Simulation summary

[r2SCAN on r2SCAN+rVV10 geometries] OH-terminated amorphous SiO2 (4.1 OH nm⁻²), intact adsorbed Zr(NEtMe)4, coverage 0.69 per nm² (remark: one small patch, and a learned potential made the glass; the surface is metastable, as it has a lower form; at best metastable, as a reacted form is lower): E_vac(with adsorbate) − E_vac(without adsorbate) = -0.90 eV